Computed values

When SiO2 (P6_222) is calculated with non-SCC DFTB (tight binding), the energy relative to the C2/c structure is -3.31 meV/atom.